Calculations on Nb2RhAu [P4/mmm] with r2SCAN meta-GGA yield an average QTAIM atomic volume of Nb of 14.1 Å3, an average QTAIM atomic volume of Rh of 17.4 Å3 and an average QTAIM atomic volume of Au of 20.2 Å3. With r2SCAN meta-GGA, we obtain for Hf5Pd9P7 [Amm2, #38] an average QTAIM atomic volume of Hf of 12.9 Å3, an average QTAIM atomic volume of Pd of 16.3 Å3 and an average QTAIM atomic volume of P of 16.5 Å3. Calculations on BaCd2Ge2 [I4/mmm, #139] with r2SCAN meta-GGA yield an average QTAIM atomic volume of Ba of 27.4 Å3, an average QTAIM atomic volume of Cd of 22.9 Å3 and an average QTAIM atomic volume of Ge of 26.2 Å3. Calculations on Cs6VCl8 [Fm-3m, #225] with r2SCAN+U+rVV10 yield an average QTAIM atomic volume of Cs of 38.6 Å3, an average QTAIM atomic volume of V of 12.3 Å3 and an average QTAIM atomic volume of Cl of 35.4 Å3.